V3WGa2C2 (P3m1); r2SCAN+SOC; average volume per atom 12.1 Å^3/atom
Ba2ScNaO4 (P4/mmm, #123); GGA-PBEsol; bulk modulus K 71 GPa
LaLuCu2O4 (P-3m1, #164); AM05; formation energy -2.22 eV per atom
Li2TlAsI6 (R-3, #148), +2% strain along the [0001] axis, no transverse cell relaxation; r²SCAN; strain energy 0.663 meV/atom; tension-positive uniaxial stress 0.277 GPa